Computed values

According to transition-state theory on HSE06-D3(BJ)//r2SCAN+rVV10, the reaction OH* + nPrCOOH → C4H7O2* + H2O (nPrCOOH = butanoic acid) on SiOCH, modeled as methylated amorphous SiO₂ with 2.8 Si-CH₃ and 1.4 OH per nm² (1.45 nm² supercell, gas pressure 10 Pa) (remark: r2SCAN+rVV10 missed its lab check on sticking probabilities; one patch of a glass that a learned potential made; the slab may have a lower form) has a log10 of the net rate per site in s⁻¹, ignoring competing reactions (150 °C) of -0.1, a log10 of the net rate per site in s⁻¹, ignoring competing reactions (250 °C) of -0.4, a log10 of the net rate per site in s⁻¹, ignoring competing reactions (350 °C) of -0.6 and a log10 of the net rate per site in s⁻¹, ignoring competing reactions (450 °C) of -0.7.

At the r2SCAN+rVV10 level, Co₂(CO)₈ on clean CoSi₂(111) with a Si-Co-Si trilayer termination (molecularly adsorbed at 0.91 per nm²) (remark: at best metastable, as a reacted form is lower in r2SCAN+rVV10) shows a shortest bond from adsorbate Co to surface Si of 2.41 Å, a shortest bond from adsorbate C to surface Co of 1.84 Å, a shortest bond from adsorbate O to surface Si of 1.78 Å, a largest change in Co-C bond length on adsorption of 0.181 Å, a largest change in C-O bond length on adsorption of 0.172 Å and a largest change in Co-Co bond length on adsorption of 0.119 Å.

At the LAK + defect scattering theory level, a substitutional Cu dopant in aluminum (Al) (Fm-3m) shows a residual resistivity in the dilute limit of 0.858 μΩ cm per at.%.

According to r2SCAN+rVV10//rev-vdW-DF2, the reaction Ru(EtCp)(dmpd)* → Ru(EtCp)* + dmpd* on Ru(0001) precovered with 0.6 dmpd per nm² (1.59 nm² cell, dmpd: 2,4-dimethylpentadienyl) (remark: the same calculation in rev-vdW-DF2 missed its lab check on clean surfaces' barriers; the path may rise further; only an estimate, as no saddle converged; further bonds break past the saddle) has an activation barrier from the adsorbed reactant of 0.93 eV.

According to r2SCAN-D4//ωB97X-D3(BJ), gaseous SiCl(NMe2)3 (name: chlorotris(dimethylamino)silane) (remark: not checked against measurements) has a vertical ionization energy of 7.54 eV and an adiabatic ionization energy of 7.10 eV.

According to DD-PBE0 on HSE06 geometries, F on O's site next to a vacancy of O in monoclinic ZrO2 (P21/c) (charge 0, spin 1/2, on the O site with 4 Zr at a mean 2.21 Å and the O site with 3 Zr at a mean 2.09 Å, about C1 symmetry, nucleus: Zr with 6 O at 2.06 to 2.26 Å, 3.34 Å from the atom with the most spin) (remark: not checked against measurements) has a quadrupole coupling eQVzz/h of ⁹¹Zr of -33.4 MHz.

At the LC-ωPBE-D3(BJ)/SMD//B3LYP-D4 level, the reaction in which H₃PO₄ cleaves the Si–O bond of the borosilicate glass model fragment SiF₃-OB(OH)₂ in an aqueous medium (3 added explicit waters, c(etchant) = 1 mol/L, along the associative path) (remark: this method missed its lab check) shows a Gibbs energy of the product complex relative to the separated reactants (25 °C) of 12.7 kJ/mol.

According to r2SCAN+rVV10, charge-compensated Mg-doped tetragonal HfO₂ (P42/nmc) with Mg on 3.12% of cation sites and vacancies on 1.56% of O sites (epitaxially strained to the (001) plane of the polar phase at -1% biaxial strain, in its own lowest-energy orientation, single Hf₃₁MgO₆₃ SQS) (remark: this method missed its lab check; the tetragonal cell is distorted, and is tetragonal only on average) has an energy relative to the polar Pca21 film of 57.0 meV per formula unit.